DFT results

Q: What does RPBE//rev-vdW-DF2 give for the reaction CH3C(CH3)N* + O* → CH3C(CH2)N* + OH* on Mo(110)?
A: The activation energy Ea (reference: reactants adsorbed separately) is 1.42 eV.

Task: estimate the rev-vdW-DF2 result for the reaction Rh(cod)(Cp)* + O* → Rh(cyclo[CCHCHCHCH])(cod)* + OH* on Rh(111) (cod: 1,5-cyclooctadiene) (remark: this method missed its lab check).
Answer: activation energy Ea (reference: reactants adsorbed separately) 1.17 eV

Q: What does RPBE//rev-vdW-DF2 give for the reaction of adsorbed NH₂ with adsorbed O to give adsorbed NH and OH on the Si-terminated hexagonal MoSi₂(101̄1) surface?
A: The activation energy Ea (reference: reactants adsorbed separately) is 1.11 eV.

Q: What does rev-vdW-DF2 give for the reaction Ti(CH3)Cl3* + H* → Ti(CH3)Cl2* + HCl* on Si-terminated C54-TiSi2(111) (remark: this method missed its lab check)?
A: The activation energy Ea (reference: reactants adsorbed separately) is 1.54 eV.

Task: estimate the rev-vdW-DF2 result for c-[CCHCHCH(O)CHCH]* + O* → c-[CCCHCH(O)CHCH]* + OH* on Ru(101̄5) (remark: this method missed its lab check).
Answer: activation energy Ea (reference: reactants adsorbed separately) 1.58 eV

Task: estimate the RPBE//rev-vdW-DF2 result for the reaction Ti(NH)F4* + H* → Ti(NH)F3* + HF* on N/Ti-terminated TiN(100) (remark: a reactant or product has no intact minimum).
Answer: activation energy Ea (reference: reactants adsorbed separately) 1.21 eV

Q: What does optB88-vdW//rev-vdW-DF2 give for the reaction TiCpCl3* + SiH3* → TiCpCl2* + SiH3Cl* on Si-terminated TiSi(210) (axes b < c < a) (remark: the same calculation in rev-vdW-DF2 missed its lab check)?
A: The activation energy Ea (reference: reactants adsorbed separately) is 0.26 eV.

Q: What does r²SCAN+rVV10//rev-vdW-DF2 give for the reaction NH* + O* → OH* + N* on Al/Co-terminated CoAl(110) (remark: the same calculation in rev-vdW-DF2 missed its lab check; the slab's lower magnetic state isn't used)?
A: The activation energy Ea (reference: reactants adsorbed separately) is 1.54 eV.

Q: What does optB88-vdW//rev-vdW-DF2 give for formation of TiCl* and HCl* from TiCl₂* and H* on Al-terminated γ-TiAl(110) (remark: the same calculation in rev-vdW-DF2 missed its lab check)?
A: The activation energy Ea (reference: reactants adsorbed separately) is 2.48 eV.

Task: estimate the RPBE//rev-vdW-DF2 result for the reaction WCl6* + Al* → WCl5* + AlCl* on W(110) (remark: a lower minimum lies just before the saddle; the saddle is mainly another motion than the bond's breaking; further bonds break past the saddle).
Answer: activation energy Ea (reference: reactants adsorbed separately) 0.01 eV

Task: estimate the r²SCAN+rVV10//rev-vdW-DF2 result for c-[CCH₂CH₂CHCCH₂CH₂CH]* + O* → c-[CCH₂CH₂CHCCHCH₂CH]* + OH* on Ir(111) (remark: the same calculation in rev-vdW-DF2 missed its lab check).
Answer: activation energy Ea (reference: reactants adsorbed separately) 1.29 eV

Task: estimate the RPBE//rev-vdW-DF2 result for the elementary step CH₃C(O)NCH₂* + O* → CH₃C(O)NCH* + OH* on Cu(111).
Answer: activation energy Ea (reference: reactants adsorbed separately) 0.99 eV